Crystal & Symmetry & Case & lab value & Theory & Remark & Result \\
\hline
CaTlVO4 & P212121 & - & - & PBE+U & - & net magnetization 0.0 μB/atom \\
ZnO & F-43m & - & ZnO (P63mc): electronic permittivity = 3.7 (optical frequencies), refractive index = 2.029 (at 589 nm) & DFT (PBEsol) & doubtful & mean electronic dielectric constant ε_∞ 6.200; polarization-averaged long-wavelength refractive index 2.490 \\
Mo4SSeTe6 & - & sheet & - & DFT (PBEsol) & doubtful & electron work function 4.8 eV \\
Be12V & I4/mmm & (001)-plane biaxial strain: +1% & - & DFT (PBEsol) & - & (001) out-of-plane strain -0.242 % \\